crystal & symmetry & method & result & measured \\
\hline
LaFeIrSi$_2$ & I$\bar{4}$m2 & DFT-r2SCAN & calculated band gap 0.0 eV & - \\
ZnCo$_2$S$_4$ & C2/m & DFT-r2SCAN & density 4.71 g/cm³; energy above competing phases 157 meV/atom; cohesive energy 3.72 eV/atom & - \\
GaSiCl$_3$ & P2/m & r2SCAN+rVV10 & formation energy -1.0 eV per atom & - \\
Pd$_4$Au$_3$Hg & Im$\bar{3}$m & DFT-r2SCAN & density 15.25 g/cm³; energy above competing phases -17 meV/atom; cohesive energy 3.55 eV/atom; states at Fermi level 0.23 per eV per atom & - \\
akimotoite (MgSiO$_3$) & R$\bar{3}$ & r2SCAN0 & calculated least direct gap 9.86 eV; density 3.89 g/cm³; energy above competing phases 104 meV/atom & density 3.81 g/cm³ (ilmenite, from X-ray cell); MgSiO3 (enstatite, Pbca): band gap 8.8 eV (300 K, normal-incidence specular reflectance) \\
Ag$_2$SiP$_2$ & I$\bar{4}$2d & DFT-HSE06 & volume 18 Å³ per atom & - \\
AgI & Fm$\bar{3}$m & an optimally tuned hybrid with spin-orbit coupling & calculated band gap 1.9 eV & AgI (phase not stated): band gap 2.8 eV (298 K) \\
KBaNbSe$_4$ & P2$_1$/m & DFT-PBE & volume 35 Å³ per atom & - \\